{"compound": "bare W(110) versus hydroxylated wurtzite ZnO(0001), with 5.6 bridging OH per nm²", "system": "initial uptake of tetrakis(dimethylamido)hafnium after the inhibitor (dimethylamino)trimethylsilane (100 Pa; a full layer wherever it stays), precursor pressure of 10 Pa", "method": "transition-state theory on rev-vdW-DF2//r2SCAN+rVV10 (no better than guessing on published processes)", "remark": "this method missed its lab check on sticking probabilities; first steps on ideal surfaces, not a film's selectivity; this approach missed its lab check on selectivity; uptake on W(110) may be too high", "log10 of the uptake rate on W(110) over that on ZnO (350 °C)": -13.3}